With r2SCAN on HSE06 geometries, we obtain for interstitial Co in wurtzite GaN (P63mc) (charge +1, spin 1, about C3v symmetry, nucleus: Ga with 4 N at 1.94 to 1.95 Å, 4.06 Å from the atom with the most spin, mean of 3 alike) (remark: the isotropic part lacks core polarization; in a test radical the isotropic part was over 25% off the all-electron value) a ⁶⁹Ga isotropic hyperfine coupling of 53.0 MHz and a ⁶⁹Ga anisotropic hyperfine parameter b (A∥ = a + 2b) of 2.72 MHz.